DFT results

Fe₆PtNi in Fm3̄m by DFT (PBE) => lattice constant a 7.346 Å
In₃AsP₂ (110) surface in P4mm, 8.5 Å thick film by DFT (PBEsol) (remark: doubtful: it includes the strain energy of another functional's geometry) => surface energy 0.47 J/m²
Al₄TeSeS₂ in P3m1, Sn on the Al site (Sn_Al) (site 3 of 4), 1 of 16 replaced by TPSS (remark: doubtful: it includes the strain energy of another functional's geometry) => substitution energy 1.83 eV
frankdicksonite (barium difluoride), (111)-oriented surface, 3.6 Å thick film by DFT (PBE) => mean distance to the nearest neighbour 2.701 Å, distance between the film's outermost nuclei 1.727 Å, shortest distance between two atoms 2.701 Å